First-principles data

At the r²SCAN level, an O atom (bonded to 4 In; 2.91 Å from the defect) at an O vacancy holding one H (charge +1; as H on metal; the missing O was bonded to 3 In; nearest metals In at 1.9 Å, In at 2.0 Å, In at 2.1 Å, In at 3.6 Å and In at 3.7 Å) in amorphous indium-zinc oxide (5:1 In:Zn) (remark: not checked against measurements; a learned potential made the glass; without the cell's charged background, about 0.2 eV higher per unit of positive charge; with the core hole its sign may differ) shows an initial-state O 1s binding-energy shift (relative to its element's mean in the defect-free film) of -0.20 eV and an initial-state O 1s binding-energy shift (relative to the same atom without the defect) of 0.11 eV.
According to r²SCAN, (10-10) cleavage through a layer of substitutional B on N sites in tantalum nitride (TaN) [P-6m2, #187] (WC-type, 1/4 B per primitive surface cell (2.95 per nm²), neutral, cleavage plane between layers spaced 1.70 Å, one side N-terminated, the other Ta-terminated) (remark: r2SCAN probably overstates the clean faces' magnetism; the guest affects this cut only indirectly) has a traction (at a rigid opening of 2.2 Å) of 4.07 GPa.
At the r2SCAN+rVV10 level, a C atom (bonded to H, 2 C and Ru; one of 5 alike) of intact adsorbed RuCpEt(CO)2 on pristine tungsten (110) substrate (coverage = 0.88/nm2) shows a bond length C-H of 1.08 Å, a bond length C-C of 1.43 Å, a bond length C-Ru of 2.22 Å and a height above the adsorbate-free surface's top heavy atom of 4.3 Å.
At the PBEsol on r2SCAN+rVV10 geometries level, a shorted capacitor of polar (Pca21) Hf0.5Zr0.5O2 (001) between Nb-ended NbN(111) electrodes (8 cation planes thick, ordered alloy, rock-salt NbN strained to fit the film, abrupt single-domain model, polarization counted from cubic fluorite) (remark: not checked against measurements; an electrode reconstructed; a band edge may be pinned at the Fermi level) shows an out-of-plane electric field in the film (negative if it opposes the polarization) of -2.4 MV/cm.
According to ωB97M-V/C-PCM//B3LYP-D4, the reaction S(O)<sub>2</sub>(OH)(OOH) + SiF(OH)<sub>2</sub>(CH<sub>2</sub>SiH<sub>3</sub>) → H<sub>2</sub>SO<sub>4</sub> + SiF(OH)<sub>2</sub>(OCH<sub>2</sub>SiH<sub>3</sub>) in aqueous solution (un-ionized molecules at 1 M in pure water, without explicit solvation) (remark: checked against only a few measurements) has a Gibbs energy of reaction at 25 °C of -321.9 kJ/mol.
At the RPBE level, a single Mg atom adsorbed at an A-type, square-microfaceted step of Rh(111) (remark: the same calculation in r2SCAN+rVV10 missed its lab check on barriers) shows a hopping barrier on the upper terrace of 0.079 eV, a hopping barrier along the step's foot of 0.293 eV, a barrier for descending the step by a hop, from its upper edge of 0.398 eV, a Ehrlich-Schwoebel barrier by a hop (descent saddle less terrace saddle) of 0.396 eV, a barrier for descending the step by exchange, from its upper edge of 0.796 eV and a Ehrlich-Schwoebel barrier by exchange (descent saddle less terrace saddle) of 0.794 eV.
According to ωB97M-V/SMD//B3LYP-D4, the cleavage of the Si-N bond in Si(OH)<sub>2</sub>F-NHSiH<sub>3</sub> (Si3N4 cluster model) by aqueous HF in the presence of HCl (3 extra explicit H2O, [preassociated etchant] = 1 M, associative mechanism) (remark: this method missed its lab check; ωB97M-V's Si-N barriers are far below those from measured etch rates) has a gas-phase electronic part of the Gibbs energy barrier at 25 °C of -82.7 kJ/mol, a continuum solvation part of the Gibbs energy barrier at 25 °C of 38.3 kJ/mol, a zero-point part of the Gibbs energy barrier at 25 °C of 18.9 kJ/mol, a thermal enthalpy part of the Gibbs energy barrier at 25 °C of -1.0 kJ/mol and an entropic (-TΔS) part of the Gibbs energy barrier at 25 °C of 56.4 kJ/mol.
According to r2SCAN ΔSCF on r2SCAN+rVV10 geometries, a surface O atom (bonded to 3 Zr, and to Ti of the adsorbate; 0.9 Å below the adsorbate-free surface's top heavy atom) beside intact adsorbed Ti(NMe2)4 on hydroxylated (-111) face of monoclinic-phase ZrO<sub>2</sub> bearing 4.5 bridging OH groups per square nanometer (coverage = 0.75/nm2) (remark: its lab check passed, but had no case like this; a bond of the surface opens) has a core-level O 1s binding energy (from the vacuum level of the adsorbate-free surface, calibrated to one measured line) of 534.17 eV, a core-level O 1s binding-energy shift (relative to the substrate's own line) of -0.49 eV, an initial-state part of the O 1s shift (relative to the substrate's own line) of -0.27 eV and a final-state (screening) part of the O 1s shift (relative to the substrate's own line) of -0.22 eV.